Simulation summary

compound & space group & theory & remark & mixing enthalpy with respect to F$\bar{4}$3m TaAlCo$_{4}$ and F$\bar{4}$3m TaAlCu$_{4}$ [meV atom⁻¹] \\
\hline
Cu$_{2}$Co$_{2}$AlTa & Imm2, no. 44 & DFT (PBEsol) & doubtful: the cell and its end members may not have kept one structure & -5.878 \\